Calculated properties

Crystal & Symmetry & Case & Theory & Result \\
\hline
Fe2CoNi & P2/m, #10 & +1% uniaxial deformation along [010] & DFT (PBEsol) & lattice parameter a 2.408 angstrom; unit-cell edge length b 3.970 angstrom; unit-cell parameter c 4.612 angstrom; ρ 8.744 g cm⁻³; average nearest-neighbor distance ⟨dNN⟩ 2.406 angstrom; minimum first-shell coordination distance d_min of Ni 2.408 angstrom \\
SrC2N2Se2 & C2/c, #15 & - & DFT (PBEsol) & lattice parameter a 10.40 angstrom; unit-cell edge length b 6.675 angstrom; unit-cell parameter c 8.115 angstrom; ρ 3.507 g cm⁻³; average nearest-neighbor distance ⟨dNN⟩ 1.567 angstrom; β (conventional cell) 90.23 degrees \\
WMoS4 & P-6m2, #187 & - & rev-vdW-DF2 & lattice parameter a 3.168 angstrom; unit-cell parameter c 12.36 angstrom; ρ 6.303 g cm⁻³; average nearest-neighbor distance ⟨dNN⟩ 2.413 angstrom; minimum first-shell coordination distance d_min of S 2.410 angstrom; maximum first-shell bond length around sulfur 2.416 angstrom \\
SnSi3 & R3m, #160 & +3% equibiaxial strain in (0001) & DFT (PBEsol) & lattice parameter a 4.156 angstrom; unit-cell parameter c 19.61 angstrom; ρ 3.448 g cm⁻³; average nearest-neighbor distance ⟨dNN⟩ 2.438 angstrom; minimum first-shell coordination distance d_min of Si 2.346 angstrom; maximum first-shell bond length around silicon 2.603 angstrom \\